First-principles data

Calculations on K2HgSnS4 (space group C2) with MACE-MPA-0 (machine-learned potential) (remark: without LO-TO splitting) yield a highest-frequency Γ mode without LO–TO splitting of 340 cm-1.
With PET-OMat-S (machine-learned potential), we obtain for TiCoGe (space group Pnma) (remark: without LO-TO splitting) a highest-frequency Γ mode without LO–TO splitting of 309 cm-1.
With rVV10, we obtain for C26H18Se2 (space group P-1) (at 0.5 GPa) (remark: doubtful: the cell isn't fully relaxed; without LO-TO splitting) a highest-frequency Γ mode without LO–TO splitting of 3139 cm-1.
With PBEsol, we obtain for Mn8N (space group Fm-3m) (remark: doubtful; without LO-TO splitting) a highest-frequency Γ mode without LO–TO splitting of 649 cm-1.
With r2SCAN+D3(BJ), we obtain for C6H2F4 (space group P21/c) (at 2 GPa) (remark: without LO-TO splitting) a highest-frequency Γ mode without LO–TO splitting of 3265 cm-1.
Calculations on Pd3AuIn5Sn3 (space group Cm) with SevenNet-0 (machine-learned potential) (remark: without LO-TO splitting) yield a highest-frequency Γ mode without LO–TO splitting of 138 cm-1.
With EAM (force field), we obtain for Ni3Cu2Al (space group C2/m) (remark: doubtful; without LO-TO splitting) a highest-frequency Γ mode without LO–TO splitting of 315 cm-1.
Calculations on Ir4As4TeS3 (space group R3) with MACE-MPA-0+D3(BJ) (machine-learned potential) (remark: without LO-TO splitting) yield a highest-frequency Γ mode without LO–TO splitting of 350 cm-1.
With PBEsol, we obtain for ZnY2GeN4 (space group I-42m) (remark: without LO-TO splitting) a highest-frequency Γ mode without LO–TO splitting of 669 cm-1.
Calculations on CdI2-type MgI2 with rev-vdW-DF2 (remark: without LO-TO splitting) yield a highest-frequency Γ mode without LO–TO splitting of 259 cm-1.
Calculations on Sr2BiI (space group R-3m) with PET-OMat-S (machine-learned potential) (remark: without LO-TO splitting) yield a highest-frequency Γ mode without LO–TO splitting of 124 cm-1.
Calculations on fluorite AmO2 with r2SCAN (remark: without LO-TO splitting) yield a highest-frequency Γ mode without LO–TO splitting of 440 cm-1.